formula, space group, system, method, result
ScMoTcRu, F-43m, compare: elements, BEEF-vdW, energy of formation ΔEf at the BEEF-vdW level -0.268 eV per atom; BEEF-vdW ensemble spread in E_form 0.088 eV per atom
intermetallic ZrZnAl2, P4/mmm, compare: mixture, BEEF-vdW, energy of formation ΔEf at the BEEF-vdW level -0.473 eV per atom; BEEF-vdW ensemble spread in E_form 0.022 eV per atom; ensemble uncertainty of the reaction energy for formation from the competing phases 3 meV/atom; ensemble fraction with E < E(competing-phase mixture) 100 %
KBS2O8, P1, compare: structure, BEEF-vdW, energy of formation ΔEf at the BEEF-vdW level -1.580 eV per atom; BEEF-vdW ensemble spread in E_form 0.131 eV per atom; σ(ΔE) relative to the lower-energy polymorph reported in its trial 9 meV/atom; percentage of ensemble members favoring it over the trial's reported lower-energy structure 0.0 %
NaRh2AsO6, C2/m, compare: mixture, BEEF-vdW, energy of formation ΔEf at the BEEF-vdW level -1.087 eV per atom; BEEF-vdW ensemble spread in E_form 0.180 eV per atom; ensemble uncertainty of the reaction energy for formation from the competing phases 41 meV/atom; ensemble fraction with E < E(competing-phase mixture) 76 %